1. gaseous MgO, name: magnesium monoxide: ωB97M-V//ωB97X-D3(BJ) (remark: spin-contaminated; not a one-electron transition, so may not be a spectrum's first strong band) energy of the relaxed anion relative to the anion at the neutral geometry -0.05 eV
2. a Si dangling bond (backed by two O and one Si) with added Cl near the interface of SiO2 on Si0.75Ge0.25(110) strained to Si, 1.4 Å into the amorphous SiO2 from interface 1: r²SCAN (remark: one site in one model; shallow levels aren't counted; a lower structure may be missing) stable charge from the valence band maximum to the conduction band minimum of Si0.75Ge0.25 0.00 e
3. gaseous AlH(SH), name: hydrido(sulfanyl)aluminium: B2GP-PLYP-D3(BJ)//ωB97X-D3(BJ) (remark: not checked against measurements) vertical IE 7.93 eV, adiabatic ionisation energy 7.10 eV, vertical electron affinity EA_v 1.01 eV, adiabatic electron affinity EA_ad 1.42 eV, E(neutral) − E(anion) at the anion's equilibrium geometry 1.74 eV
4. oxygen vacancy in amorphous InGaZnO4 (cooling rate 270 K/ps), structure 5, 168 atoms per cell, EF = EC, μ = ½E(O2): HSE06 (remark: a learned potential made the glass; not checked against measurements; corrected for the glass's own relaxation; a lower path may be missing) formation plus migration energy for long-range diffusion, from the lowest-energy site, charge state +2 3.45 eV
5. gaseous Ge(OH)2⁺, doublet, cation of: dihydroxogermanium: ωB97X-D3(BJ) Hirshfeld partial charge on germanium 0.90 e, charge on each hydroxyl ligand (Hirshfeld) 0.05 e, Hirshfeld atomic spin population of germanium 0.58, spin population on each coordinated hydroxide from Hirshfeld analysis 0.21
6. the reaction Ta(CH3)Cl2* → Ta(CH3)Cl* + Cl* on Si-terminated TaSi2(10-12): rev-vdW-DF2 d(Ta–Cl) at the transition state for the bond being cleaved 3.44 Å, ν_imag of the transition state (magnitude, slab frozen) 88 1/cm, net QTAIM charge on the adsorbate in the transition state -0.27 e, ZPVE correction to the forward barrier height -0.02 eV
7. amorphous Ta2O5 surface with an OH density of 4.7 nm⁻², reaction O-H* + HfCl4 → O-HfCl3* + HCl at a full inhibitor layer of acetylacetone (enol) (bound by Hacac + OH* → C5H7O2* + H2O; 3.1 per nm²), less one molecule per cell,, 10 Pa gas pressure, 1.27 nm² cell: transition-state theory on optB88-vdW//r2SCAN+rVV10 (remark: not checked against measurements; from a constrained structure, not a true saddle; one patch of a glass that a learned potential made; the slab has a lower form; with estimated vibrations) log10 of the site-normalised net rate (s⁻¹) at 150 °C, parallel reactions not considered 3.7, log10 of the site-normalised net rate (s⁻¹) at 250 °C, parallel reactions not considered 4.1, log10 of the site-normalised net rate (s⁻¹) at 350 °C, parallel reactions not considered 4.1
8. rhombohedral barium titanate, interstitial H atom (H(i)): DD-RSH-CAM (remark: a lower state may be missing; not checked against measurements) ZPL position for hole capture by a center of charge 0 3.86 eV, Franck-Condon shift dFC for capture of a hole by a center of charge 0 0.97 eV, ⟨ħω⟩ (h⁺ capture, initial q = 0) 80 meV, lower bound on the Huang–Rhys factor S for hole capture in charge state 0 12.1, classical energy barrier for hole capture by multiphonon emission at charge 0 2.16 eV, Eem (radiative h⁺ capture, initial charge 0) 2.89 eV
9. the reaction cyclo[CH2CH2CH2CHCHCH]* → chd* + H* on Ru(10-15), chd: 1,3-cyclohexadiene: r2SCAN+rVV10//rev-vdW-DF2 (remark: the same calculation in rev-vdW-DF2 missed its lab check) reaction barrier measured from the adsorbed reactant 0.16 eV
10. polar orthorhombic HfO2 (space group Pca2_1) with 12.5% of the cations replaced by Ga and 12.5% by Nb, fully relaxed at zero stress, one Hf24Ga4Nb4O64 special quasirandom structure, uniform switching path that exchanges the polar and spacer layers: HSE06 on r2SCAN+rVV10 geometries calculated energy gap (at the transition state) 4.83 eV
11. Pt3Al (I4/mcm), r2SCAN-relaxed structure: HSE06 (remark: the lattice has imaginary phonons at 295 K in one or more functionals) product of bulk resistivity and electron mean free path for current along a, with constant mean free path 11.9 ×10⁻¹⁶ Ω m², ρ₀λ product along c (constant mean free path approximation) 15.2 ×10⁻¹⁶ Ω m², resistivity-mean free path product ρλ in the constant-λ approximation (from the orientationally averaged conductivity) 12.8 ×10⁻¹⁶ Ω m²
12. an O vacancy with added F near the interface of amorphous Al2O3 on amorphous InGaZnO4, 1.5 Å into the amorphous InGaZnO4 from interface 1: r²SCAN (remark: one site in one model; the carrier is trapped on other atoms nearby; not checked against measurements) binding energy with respect to atomic F (positive = exothermic binding), q = +1 → +1 5.93 eV
13. amorphous indium gallium zinc oxide with an atomic ratio of In:Ga:Zn = 5:1:6, In atom (neighbours O at 2.08, 2.13, 2.16 and 2.20 Å; H at 1.85 Å; nearest metal Zn at 2.81 Å; 1.85 Å from the defect) at interstitial H (charge -1; as H on metal; nearest metals In at 1.9 Å, Zn at 1.9 Å, Zn at 3.0 Å, In at 3.1 Å and In at 3.3 Å): LAK on r2SCAN geometries (remark: such values missed their lab check, which had only other elements; a learned potential made the glass; usually not the lowest form at this charge) quadrupole coupling constant C_Q of ¹¹⁵In -177 MHz, EFG asymmetry parameter η 0.46
14. RP Ca2TiO4, (001) film at 0% biaxial strain, space group Pbca, the ideal Ruddlesden-Popper cell's axes a ≤ b, single domain at 0 K and fixed strain: GGA-PBEsol (remark: the same calculation in r2SCAN+rVV10 missed its lab check) average static dielectric constant 63.3, static εr perpendicular to the film surface 18.6, static dielectric constant ε0 in the a direction 85.6, static permittivity εb 85.6, static dielectric constant along c 18.6
15. HCl adsorbed on aminated monoclinic HfO2(001), with 3.8 bridging NH2 and 3.8 bridging OH per nm², molecular adsorption, coverage 0.95 nm⁻²: RPBE-D3//r2SCAN+rVV10 (remark: not checked against measurements; the surface is metastable, as it has a lower form; at best metastable, as a reacted form is lower in r2SCAN+rVV10) adsorption energy (negative if bound) -0.37 eV
16. CH2O2 in water, singlet, protonated at carboxyl O; ligand, in any protonation state: formate: ωB97M-V/SMD//B3LYP-D4 with no outer waters minimum donor-atom IAO partial charge -0.60 e, highest IAO charge on any H atom 0.425 e
17. aqueous Sn(OH)3-OSn(OH)3 + HF + H3O⁺ reaction (Sn–O cleavage, SnO2 cluster model), 1 M pre-complexed etchant, +3 explicit H2O, new metal-ligand bond forms first: ωB97M-V/C-PCM//B3LYP-D4 (remark: this method missed its lab check; includes the metal's uptake of water; the metal may hold too few waters; forms with a further bridge, which can be much lower, were left out) Gibbs energy change ΔG for forming the prereaction complex from the separated reactants at 25 °C -98.1 kJ/mol, free energy of the Sn–F bond-forming transition state TS1 relative to the isolated reactants at 25 °C -71.8 kJ/mol, free energy at 25 °C of the intermediate with the bond unbroken and a new non-aqua ligand on the metal centre, relative to the isolated reactants -154.1 kJ/mol, ΔG‡(TS2) with respect to the separated reactants for Sn–O bond scission at 25 °C -108.0 kJ/mol, free energy of the product complex with respect to the isolated reactants at 25 °C -114.5 kJ/mol
18. a single Cu adatom at a B step (with a triangular microfacet), with Bi in every second site of its edge, of Cu(111): r2SCAN+rVV10 (remark: the adatom is metastable, as it's lower once it enters or rearranges the surface; the adatom is partly embedded, or the surface buckles under it; the added element's arrangement is assumed) adsorption energy difference between the foot of the step and the terrace (step minus terrace, negative if the step is favored) -0.532 eV
19. β-Si3N4(0001) with 6.0 NH2 and 6.0 NH per nm², Cl atom (in Cl2Si; bonded to Si; accepting 2 H bonds from N; one of 2 alike) of the adsorbed product of the step N-H* + N-SiCl3* → (N)2SiCl2* + HCl (earlier: SiCl4 binds at N-H and loses Cl as HCl), coverage 0.67 per nm²: r2SCAN ΔSCF on r2SCAN+rVV10 geometries (remark: not checked against measurements; the product may have lower forms) Cl 2p3/2 binding energy minus that of Cl bonded to Si in gaseous SiCl4 -3.15 eV, Cl 2p3/2 binding-energy shift excluding final-state relaxation, relative to Cl bound to Si in gaseous SiCl4 -1.79 eV, Cl 2p3/2 core-level shift minus its initial-state part, relative to Cl bonded to Si in gas-phase SiCl4 -1.36 eV
20. Pca2₁ ZrO2 with 6.25% Gd on cation sites, compensated by vacancies on 1.56% of O sites, (111) film, -1% biaxial strain, Zr30Gd2O63 SQS cell, homogeneous polarization switching via the tetragonal phase: GGA-PBEsol (remark: the same calculation in r2SCAN+rVV10 missed its lab check; real films switch at far lower fields) Ec,int from the path's maximum slope, forward direction 7.5 MV/cm, homogeneous-switching coercive field from the path's steepest slope, backward 5.0 MV/cm
21. reaction Mo((CH3)3CN)2* + O* → Mo(CH3C(CH2)(CH3)N)((CH3)3CN)* + OH* on Mo(321): harmonic transition-state theory on r2SCAN+rVV10//rev-vdW-DF2 (remark: the same calculation in rev-vdW-DF2 missed its lab check on barriers) common logarithm of the rate constant of the forward reaction in s⁻¹ per site, at 200 °C and unit coverages 1.5, common logarithm of the rate constant of the forward reaction in s⁻¹ per site, at 300 °C and unit coverages 3.4, common logarithm of the rate constant of the forward reaction in s⁻¹ per site, at 400 °C and unit coverages 4.8, log10 of the backward rate constant in site⁻¹ s⁻¹ at 300 °C and unit coverages 0.7
22. Si2ON2 (Cmc21), interstitial Mn: G₀W₀@r2SCAN + r2SCAN relaxation energies (remark: a lower state may be missing; less sure for a partly filled d or f shell; an unsure finite-size correction; a charge may not be stable; the host's gap may be too narrow; not converged with the cell's size; not checked against measurements) charge-state transition level (3−/2−) referenced to the VBM 6.66 eV
23. single gas-phase pair of neutral Ga and Ag atoms, ΔE = E_pair − ΣE_atom, lowest electronic state identified: scalar-relativistic PBE0 (remark: not checked against measurements) energy relative to the separated atoms at R = 0.7 Å 665.7 eV, energy relative to the separated atoms at R = 0.8 Å 408.3 eV, energy relative to the separated atoms at R = 0.9 Å 257.6 eV, energy relative to the separated atoms at R = 1 Å 164.3 eV, energy relative to the separated atoms at R = 1.1 Å 103.5 eV, energy relative to the separated atoms at R = 1.2 Å 64.60 eV
24. the gas-phase ion-pair formation e⁻ + i-C3F7OCH3 → CH3OC(CF3)2⁺ + F⁻ + e⁻, parent molecule: heptafluoroisopropyl methyl ether: PBE0-D3(BJ)//ωB97X-D3(BJ) (remark: not checked against measurements) reaction threshold energy from thermochemistry at 0 K 9.52 eV
25. an adlayer of CO on Si-terminated tetragonal WSi2(112), 1.24 nm² cell: RPBE//rev-vdW-DF2 (remark: not checked against measurements) integral adsorption energy per adsorbate at 0.8 nm⁻² (negative if bound) -0.40 eV
26. rutile magnesium fluoride (P42/mnm), interstitial B atom (B(i)), dopant-favourable growth limit, μ_B − μ_B(elemental) = 0 eV: r2SCAN with HSE06 band edges (remark: a lower state may be missing; not checked against measurements) formation energy in the +1 charge state with the Fermi level at the valence band maximum -0.10 eV, formation energy in the 0 charge state with the Fermi level at the valence band maximum 7.17 eV, formation energy in the -1 charge state with the Fermi level at the valence band maximum 14.89 eV, formation energy in the -2 charge state with the Fermi level at the valence band maximum 24.48 eV
27. bare, unpassivated (0001) surface of the α polymorph of Al2O3, C atom (bonded to H and 2 C; one of 4 alike) of intact adsorbed benzotriazole, adsorbate coverage of 0.73 per nm²: r2SCAN+rVV10 C–H bond length 1.08 Å, lower end of the C–C bond-length range 1.38 Å, longest C-C bond distance 1.41 Å, height above the topmost non-hydrogen atom of the adsorbate-free surface 5.5 Å
28. single gas-phase pair of neutral F and Kr atoms, energies in the center-of-mass system, classical scattering by the repulsive branch of the lowest state identified: scalar-relativistic LDA (remark: not checked against measurements) momentum-transfer cross section at 100 eV 2.68 Å², momentum-transfer cross section at 300 eV 1.63 Å², momentum-transfer cross section at 1000 eV 0.790 Å², momentum-transfer cross section at 3000 eV 0.354 Å²
29. IrO2/o-ZrO2/IrO2 stack in short circuit ((001)-oriented Pca2_1 film, O-terminated (100) electrodes), 8 cation planes thick, rutile IrO2 strained to fit the film, single domain, polarization counted from cubic fluorite, polarity named as it started, planes counted from the interface that the polarization points away from: r2SCAN+rVV10 (remark: not checked against measurements; the film didn't stay uniform, so its phase and any polarization are only the starting ones; an electrode reconstructed; an interface reacted) average Bader charge of the cations in cation plane 7 2.67 e, average Bader charge of the cations in cation plane 8 2.65 e
30. HfO2 in the monoclinic P21/c phase with cation-site fractions of 6.25% Y and 6.25% Sc and a compensating O-site vacancy fraction of 3.12%, cell and ions relaxed to zero stress, single Hf28Y2Sc2O62 SQS cell: HSE06 (remark: not checked against measurements) shortest pseudocubic lattice parameter 5.161 Å, second-longest pseudocubic lattice parameter 5.178 Å, length of the longest pseudocubic cell edge 5.307 Å
31. HfOs2 (P63/mmc), r2SCAN-relaxed structure: LAK product of bulk resistivity and electron mean free path for current along a, with constant mean free path 20.5 ×10⁻¹⁶ Ω m², ρ₀λ product along c (constant mean free path approximation) 10.5 ×10⁻¹⁶ Ω m², resistivity-mean free path product ρλ in the constant-λ approximation (from the orientationally averaged conductivity) 15.6 ×10⁻¹⁶ Ω m²
32. single gas-phase pair of neutral Ar and Pd atoms, unrestricted formalism, lowest electronic state obtained: scalar-relativistic r2SCAN total spin squared ⟨S²⟩ at an interatomic distance of 2 Å 0.00, total spin squared ⟨S²⟩ at an interatomic distance of 2.2 Å 0.00, total spin squared ⟨S²⟩ at an interatomic distance of 2.4 Å 0.00